* slab model of the antipolar orthorhombic Pbca ZrO₂ (201) surface (free-standing, 12 cation layers), hkl relative to a 10.1 Å × 5.3 Å × 5.1 Å cell, unpassivated: r2SCAN+rVV10 (remark: not checked against measurements) cation layer 1–2 spacing (surface layer = 1, avg. of both sides) 1.699 angstrom, cation layer 2–3 spacing (surface layer = 1, avg. of both sides) 1.779 angstrom, cation layer 3–4 spacing (surface layer = 1, avg. of both sides) 1.803 angstrom, cation layer 4–5 spacing (surface layer = 1, avg. of both sides) 1.778 angstrom, cation layer 5–6 spacing (surface layer = 1, avg. of both sides) 1.786 angstrom, cation layer 6–7 spacing (surface layer = 1, avg. of both sides) 1.791 angstrom
* oxygen interstitial near the heterointerface of an amorphous Al₂O₃ film on amorphous InGaZnO₄, 4.4 Å from interface 1 in a-InGaZnO₄, bonded to 2 O for q = +2 and to 2 Ga + 1 Zn for q = -2: HSE06 hybrid DFT (remark: one site in one model; a metastable level; includes a wider rearrangement of the stack; its depth differs with its charge; this method missed its lab check; includes rebonding) total mass-weighted displacement, +2/+1 26.1 amu^½ Å
* single Sn atom adsorbed on Si(111) with a monolayer of H (one atop each top-layer Si atom): transition-state theory on PBEsol with r2SCAN+rVV10's prefactor (remark: the same calculation in r2SCAN+rVV10 missed its lab check on barriers; it has partly or wholly broken a bond of the surface) adatom hop rate per path along the easy diffusion direction at 25 °C 11 s⁻¹, adatom hop rate per path along the easy diffusion direction at 100 °C 2400 s⁻¹, adatom hop rate per path along the easy diffusion direction at 250 °C 1.2e+06 s⁻¹, adatom hop rate per path along the easy diffusion direction at 400 °C 3.6e+07 s⁻¹
* otherwise bare InAs(110), reaction PH2* → PH* + H* (decomposition of an adsorbed fragment; the group's H moves to a surface As atom that is three or more bonds from its site) at two bonded surface atoms (In-PH2 and As-H), A = 1.57 nm² per surface cell: HSE06-D3(BJ)//r2SCAN+rVV10 (remark: not checked against measurements; the surface rearranged as it relaxed) energy of reaction 1.21 eV